{"compound": "trigonal VReS3Te", "space_group": "P3m1, trigonal", "system": "on the lattice of MoReS3Te", "method": "HSE06+D3(BJ)", "calculated bandgap energy [eV]": 0.00}
{"compound": "orthorhombic ZrSi2C3", "space_group": "Imm2, orthorhombic", "system": "-1.5% uniaxial strain along [010]", "method": "DFT-HSE06", "calculated bandgap energy [eV]": 1.18}